With r²SCAN, we obtain for tetragonal TiPd<sub>6</sub>Ag intermetallic [No. 123] a field gradient Vzz (Ti) of -0.65 ×10²¹ V/m², a field gradient's asymmetry (Ti) of 0.00, a quadrupole coupling size (Ti) of 3.87 MHz, a highest NQR line (Ti) of 0.828 MHz, a field gradient Vzz (Ag) of 1.53 ×10²¹ V/m² and a field gradient's asymmetry (Ag) of 0.00.
With r²SCAN, we obtain for CaGaSi [I41md] a field gradient Vzz (Ca) of -0.17 ×10²¹ V/m², a field gradient's asymmetry (Ca) of 0.86, a quadrupole coupling size (Ca) of 0.167 MHz, a highest NQR line (Ca) of 0.033 MHz, a field gradient Vzz (Ga) of 1.69 ×10²¹ V/m² and a field gradient's asymmetry (Ga) of 0.99.
With r²SCAN, we obtain for orthorhombic Mn<sub>2</sub>AsP [No. 59] a field gradient Vzz (Mn) of -2.48 ×10²¹ V/m², a field gradient's asymmetry (Mn) of 0.43, a quadrupole coupling size (Mn) of 19.8 MHz, a highest NQR line (Mn) of 5.75 MHz, a field gradient Vzz (As) of -1.99 ×10²¹ V/m² and a field gradient's asymmetry (As) of 0.37.
Calculations on rhombohedral In<sub>2</sub>Ta<sub>2</sub>NbSe<sub>6</sub> (indium tantalum niobium selenide) [No. 155] with r²SCAN yield a field gradient Vzz (Se) of 4.54 ×10²¹ V/m² and a field gradient's asymmetry (Se) of 0.52.
With r²SCAN, we obtain for Y3Co2Zn9 [Immm] a field gradient Vzz (Co) of -3.46 ×10²¹ V/m², a field gradient's asymmetry (Co) of 0.53, a quadrupole coupling size (Co) of 35.2 MHz and a highest NQR line (Co) of 7.32 MHz.
Calculations on Pb3SnBr6Cl2 [C2/m] with r²SCAN+rVV10 yield a field gradient Vzz (Sn) of 1.29 ×10²¹ V/m², a field gradient's asymmetry (Sn) of 0.49, a field gradient Vzz (Cl) of -7.68 ×10²¹ V/m², a field gradient's asymmetry (Cl) of 0.62, a quadrupole coupling size (Cl) of 15.2 MHz and a highest NQR line (Cl) of 8.05 MHz.
Calculations on tetragonal MnPdAl<sub>2</sub> intermetallic [No. 123] with r²SCAN yield a field gradient Vzz (Mn) of -1.99 ×10²¹ V/m², a field gradient's asymmetry (Mn) of 0.00, a quadrupole coupling size (Mn) of 15.9 MHz, a highest NQR line (Mn) of 4.77 MHz, a field gradient Vzz (Pd) of 5.26 ×10²¹ V/m² and a field gradient's asymmetry (Pd) of 0.00.
With r²SCAN+rVV10, we obtain for cubic Cs<sub>2</sub>SrCaBr<sub>6</sub> (cesium strontium calcium bromide) [No. 225] a field gradient Vzz (Cs) of 0.00 ×10²¹ V/m², a field gradient Vzz (Sr) of 0.00 ×10²¹ V/m², a field gradient Vzz (Ca) of 0.00 ×10²¹ V/m², a field gradient Vzz (Br) of 5.46 ×10²¹ V/m², a field gradient's asymmetry (Br) of 0.00 and a quadrupole coupling size (Br) of 40.8 MHz.
With r²SCAN, we obtain for trigonal K<sub>2</sub>LiCrH<sub>6</sub> (potassium lithium chromium hydride) [No. 164] a field gradient Vzz (K) of 1.78 ×10²¹ V/m², a field gradient's asymmetry (K) of 0.00, a quadrupole coupling size (K) of 2.59 MHz, a highest NQR line (K) of 1.29 MHz, a field gradient Vzz (Li) of -0.131 ×10²¹ V/m² and a field gradient's asymmetry (Li) of 0.00.
Calculations on monoclinic La<sub>3</sub>Pt<sub>3</sub>Ga intermetallic [No. 12] with r²SCAN yield a field gradient Vzz (Ga) of 5.65 ×10²¹ V/m², a field gradient's asymmetry (Ga) of 0.27, a quadrupole coupling size (Ga) of 23.4 MHz and a highest NQR line (Ga) of 11.8 MHz.
Calculations on NbRu6Ga5 [Cmmm] with r²SCAN yield a field gradient Vzz (Nb) of -0.36 ×10²¹ V/m², a field gradient's asymmetry (Nb) of 0.01, a quadrupole coupling size (Nb) of 2.77 MHz and a highest NQR line (Nb) of 0.461 MHz.
With r²SCAN, we obtain for orthorhombic Sr<sub>3</sub>Ni<sub>2</sub>Cu<sub>4</sub>P<sub>6</sub> (strontium nickel copper phosphide) [No. 71] a field gradient Vzz (Ni) of 1.52 ×10²¹ V/m², a field gradient's asymmetry (Ni) of 0.17, a quadrupole coupling size (Ni) of 5.96 MHz, a highest NQR line (Ni) of 3.00 MHz, a field gradient Vzz (Cu) of 1.85 ×10²¹ V/m² and a field gradient's asymmetry (Cu) of 0.34.
With r²SCAN, we obtain for trigonal NiEuIO<sub>6</sub> [No. 149] a field gradient Vzz (Ni) of 1.26 ×10²¹ V/m², a field gradient's asymmetry (Ni) of 0.05, a quadrupole coupling size (Ni) of 4.94 MHz, a highest NQR line (Ni) of 2.47 MHz, a field gradient Vzz (I) of 1.58 ×10²¹ V/m² and a field gradient's asymmetry (I) of 0.59.
With r²SCAN, we obtain for orthorhombic V<sub>12</sub>AlSn<sub>2</sub>Sb (vanadium aluminum tin antimonide) [No. 47] a field gradient Vzz (Sb) of 2.39 ×10²¹ V/m², a field gradient's asymmetry (Sb) of 0.28, a quadrupole coupling size (Sb) of 31.4 MHz and a highest NQR line (Sb) of 9.27 MHz.
Calculations on orthorhombic WCaSrBaO<sub>6</sub> [No. 16] with r²SCAN yield a field gradient Vzz (Ca) of 0.198 ×10²¹ V/m², a field gradient's asymmetry (Ca) of 0.96, a quadrupole coupling size (Ca) of 0.195 MHz, a highest NQR line (Ca) of 0.038 MHz, a field gradient Vzz (W) of 1.36 ×10²¹ V/m² and a field gradient's asymmetry (W) of 0.99.
With r²SCAN, we obtain for tetragonal Fr<sub>2</sub>MgF<sub>4</sub> (francium magnesium fluoride) [No. 139] a field gradient Vzz (Fr) of 11.2 ×10²¹ V/m², a field gradient's asymmetry (Fr) of 0.00, a field gradient Vzz (Mg) of -2.14 ×10²¹ V/m², a field gradient's asymmetry (Mg) of 0.00, a quadrupole coupling size (Mg) of 10.3 MHz and a highest NQR line (Mg) of 3.09 MHz.
Calculations on tetragonal Y<sub>2</sub>CrAlC (yttrium chromium aluminum carbide) [No. 123] with r²SCAN yield a field gradient Vzz (Y) of -14.0 ×10²¹ V/m², a field gradient's asymmetry (Y) of 0.35, a field gradient Vzz (Cr) of -15.4 ×10²¹ V/m², a field gradient's asymmetry (Cr) of 0.00, a quadrupole coupling size (Cr) of 55.8 MHz and a highest NQR line (Cr) of 27.9 MHz.
With r²SCAN, we obtain for hexagonal Ti<sub>6</sub>RhAs<sub>2</sub> (titanium rhodium arsenide) [No. 189] a field gradient Vzz (Rh) of 19.6 ×10²¹ V/m², a field gradient's asymmetry (Rh) of 0.00, a field gradient Vzz (As) of 1.50 ×10²¹ V/m², a field gradient's asymmetry (As) of 0.00, a quadrupole coupling size (As) of 11.2 MHz and a highest NQR line (As) of 5.62 MHz.
Calculations on monoclinic BaW<sub>16</sub>O<sub>56</sub>P<sub>4</sub> [No. 12] with r²SCAN+U yield a field gradient Vzz (Ba) of -12.8 ×10²¹ V/m², a field gradient's asymmetry (Ba) of 0.85, a quadrupole coupling size (Ba) of 73.2 MHz, a highest NQR line (Ba) of 40.7 MHz, a field gradient Vzz (P) of 4.75 ×10²¹ V/m² and a field gradient's asymmetry (P) of 0.24.
With r²SCAN, we obtain for monoclinic NiAsF [No. 4] a field gradient Vzz (Ni) of 3.84 ×10²¹ V/m², a field gradient's asymmetry (Ni) of 0.85, a quadrupole coupling size (Ni) of 15.1 MHz, a highest NQR line (Ni) of 8.39 MHz, a field gradient Vzz (As) of -18.3 ×10²¹ V/m² and a field gradient's asymmetry (As) of 0.94.
Calculations on ZrNiBC [P4/nmm] with r²SCAN yield a field gradient Vzz (C) of -1.80 ×10²¹ V/m² and a field gradient's asymmetry (C) of 0.00.
With r²SCAN, we obtain for trigonal Ra<sub>3</sub>CaTa<sub>2</sub>O<sub>9</sub> (radium calcium tantalum oxide) [No. 164] a field gradient Vzz (Ca) of -1.10 ×10²¹ V/m², a field gradient's asymmetry (Ca) of 0.00, a quadrupole coupling size (Ca) of 1.09 MHz, a highest NQR line (Ca) of 0.233 MHz, a field gradient Vzz (Ta) of 4.54 ×10²¹ V/m² and a field gradient's asymmetry (Ta) of 0.00.
With r²SCAN, we obtain for orthorhombic Co<sub>3</sub>Ni intermetallic [No. 65] a field gradient Vzz (Ni) of -1.00 ×10²¹ V/m², a field gradient's asymmetry (Ni) of 0.28, a quadrupole coupling size (Ni) of 3.93 MHz and a highest NQR line (Ni) of 1.99 MHz.
With r²SCAN+U, we obtain for monoclinic RaMnAs<sub>2</sub>O<sub>8</sub> [No. 12] a field gradient Vzz (Ra) of -29.8 ×10²¹ V/m², a field gradient's asymmetry (Ra) of 0.34, a field gradient Vzz (Mn) of -2.08 ×10²¹ V/m², a field gradient's asymmetry (Mn) of 0.47, a quadrupole coupling size (Mn) of 16.6 MHz and a highest NQR line (Mn) of 4.79 MHz.
With r²SCAN+rVV10, we obtain for Na3TlCl6 [C2] a field gradient Vzz (Tl) of -4.26 ×10²¹ V/m² and a field gradient's asymmetry (Tl) of 0.28.
Calculations on tetragonal Fe<sub>4</sub>Al<sub>3</sub>Si (iron aluminum silicide) [No. 123] with r²SCAN yield a field gradient Vzz (Si) of -0.91 ×10²¹ V/m² and a field gradient's asymmetry (Si) of 0.00.
Calculations on Ti3CoAl2C [Fd-3m] with r²SCAN yield a field gradient Vzz (Ti) of -4.51 ×10²¹ V/m², a field gradient's asymmetry (Ti) of 0.72, a quadrupole coupling size (Ti) of 26.9 MHz, a highest NQR line (Ti) of 5.45 MHz, a field gradient Vzz (Co) of -0.62 ×10²¹ V/m² and a field gradient's asymmetry (Co) of 0.00.
With r²SCAN+rVV10, we obtain for monoclinic C<sub>4</sub>H<sub>4</sub>N<sub>4</sub>O<sub>2</sub>Zn [No. 14] a field gradient Vzz (Zn) of -4.38 ×10²¹ V/m², a field gradient's asymmetry (Zn) of 0.97, a quadrupole coupling size (Zn) of 12.9 MHz and a highest NQR line (Zn) of 3.44 MHz.
Calculations on tetragonal Ru<sub>5</sub>Rh<sub>4</sub> intermetallic [No. 139] with r²SCAN yield a field gradient Vzz (Rh) of 0.82 ×10²¹ V/m² and a field gradient's asymmetry (Rh) of 0.06.
Calculations on rhombohedral Ag<sub>3</sub>Y<sub>3</sub>SbS<sub>8</sub> [No. 166] with r²SCAN yield a field gradient Vzz (Ag) of 0.61 ×10²¹ V/m², a field gradient's asymmetry (Ag) of 0.35, a field gradient Vzz (Y) of 3.60 ×10²¹ V/m², a field gradient's asymmetry (Y) of 0.05, a field gradient Vzz (Sb) of -2.99 ×10²¹ V/m² and a field gradient's asymmetry (Sb) of 0.00.
With r²SCAN, we obtain for hexagonal Sc<sub>3</sub>PdAl<sub>3</sub>Ge<sub>2</sub> (scandium palladium aluminum germanide) [No. 189] a field gradient Vzz (Ge) of -6.86 ×10²¹ V/m², a field gradient's asymmetry (Ge) of 0.00, a quadrupole coupling size (Ge) of 32.5 MHz and a highest NQR line (Ge) of 5.42 MHz.
With r²SCAN, we obtain for Sc2ZrOs3Si3 [Amm2] a field gradient Vzz (Sc) of -1.36 ×10²¹ V/m², a field gradient's asymmetry (Sc) of 0.94, a quadrupole coupling size (Sc) of 7.21 MHz, a highest NQR line (Sc) of 1.40 MHz, a field gradient Vzz (Zr) of -2.58 ×10²¹ V/m² and a field gradient's asymmetry (Zr) of 0.82.